Computed values

trigonal RbNiInCl6(11-20) slab (space group #149), thickness t = 6.3 Å
functional: HSE06
surface energy: 0.14 J/m2

orthorhombic La4As2TeS(110) slab (space group #74), thickness t = 9.2 Å
functional: HISS
remark: doubtful: it includes the strain energy of another functional's geometry
surface energy: 0.55 J/m2

tetragonal Be4CdTe5(100) slab (space group #119), thickness t = 8.1 Å
functional: r²SCAN+SOC
remark: doubtful: it includes the strain energy of another functional's geometry
surface energy: 0.36 J/m2

Hf2ZrC3 (space group I4/mmm), (110) surface, 9.3 Å film
functional: optB88-vdW
remark: doubtful: it includes the strain energy of another functional's geometry
surface energy: 2.09 J/m2

orthorhombic ScTiN(100) slab (space group #62), thickness t = 5.3 Å
functional: r²SCAN+D3(BJ)
remark: doubtful: the cells may differ in a second way, such as a distortion that only some of them made, so their differences needn't come from the stated change
surface energy: 2.03 J/m2

tetragonal AuAg8(110) slab (space group #139), thickness t = 12.2 Å
functional: PBEsol
surface energy: 1.16 J/m2

Fe6PdNi5 (space group Cmmm), (010) surface, 10.6 Å film
functional: r2SCAN
surface energy: 2.55 J/m2

orthorhombic TaIr2(010) slab (space group #65), thickness t = 12.0 Å
functional: PBEsol
surface energy: 3.35 J/m2

tetragonal Y3Ru2Au(110) slab (space group #123), thickness t = 9.6 Å
functional: r2SCAN
surface energy: 1.49 J/m2

cubic TaO(110) slab (space group #221), thickness t = 6.9 Å
functional: SevenNet-l3i5 (machine-learned potential)
surface energy: 2.44 J/m2

hexagonal Mg2CuAl(11-20) slab (space group #194), thickness t = 10.9 Å
functional: vdW-DF
remark: doubtful: it includes the strain energy of another functional's geometry
surface energy: 0.83 J/m2

tetragonal CdSn3Te4(110) slab (space group #123), thickness t = 9.3 Å
functional: r2SCAN
surface energy: 0.24 J/m2

monoclinic SrLaO4(010) slab (space group #8), thickness t = 8.1 Å
functional: PET-MAD-S 1.6 (machine-learned potential)
surface energy: 0.85 J/m2

rhombohedral ScCu4P2(11-20) slab (space group #166), thickness t = 7.8 Å
functional: r2SCAN
surface energy: 1.19 J/m2

monoclinic GaI2(100) slab (space group #5), thickness t = 20.6 Å
functional: HSE06
surface energy: 0.03 J/m2

Rh8Sn (space group I4/mmm), (100) surface, 8.1 Å film
functional: optPBE-vdW
remark: doubtful: it includes the strain energy of another functional's geometry
surface energy: 2.28 J/m2